Simulation summary

In3Ga5Se5S3 (P3m1), +1.5% biaxial strain in the (0001) plane by rev-vdW-DF2 => hole effective mass (harmonic mean over directions) 0.156 m_e, total energy per atom referenced to zero strain 3.175 meV per atom, direction-averaged in-plane stress σ$_{ip}$ (positive for tension) 1.382 GPa
rhombohedral silver lutetium sulfide (AgLuS$_2$) (R$\bar{3}$m) by GGA-PBEsol => hole effective mass (harmonic mean over directions) 0.313 m_e, polycrystalline shear modulus in the Voigt-Reuss-Hill approximation 17.18 GPa, Young's modulus E in the Hill approximation 48.12 GPa, elastic stiffness c11 144.3 GPa, elastic stiffness c12 60.93 GPa
monoclinic strontium magnesium oxide (SrMg$_4$O$_5$) (C2/m) by GGA-PBEsol => hole effective mass (harmonic mean over directions) 0.903 m_e
rhombohedral sodium scandium silver chloride (NaScAg$_2$Cl$_6$) (R3), at 1.5 GPa by HSE06 hybrid DFT (remark: doubtful: two programs disagree under PBEsol) => hole effective mass (harmonic mean over directions) 3.575 m_e
orthorhombic indium gallium aluminum nitride (InGaAlN$_3$) (I2$_1$2$_1$2$_1$) by r2SCAN meta-GGA => hole effective mass (harmonic mean over directions) 0.450 m_e
Sr2AuP (R3m) by N12 (remark: doubtful) => hole effective mass (harmonic mean over directions) 1.695 m_e
cubic lithium gallium nitride (Li$_3$GaN$_2$) (Ia$\bar{3}$), biaxially strained by -2% in the (110) plane by GGA-PBEsol => hole effective mass (harmonic mean over directions) 0.711 m_e, total energy per atom referenced to zero strain 5.947 meV per atom, direction-averaged in-plane stress σ$_{ip}$ (positive for tension) -5.434 GPa
rhombohedral strontium bismuth titanium oxide (SrBi$_2$TiO$_6$) (R3) by GGA-PBEsol => hole effective mass (harmonic mean over directions) 2.472 m_e, median photon energy hν for optical transitions 5.408 eV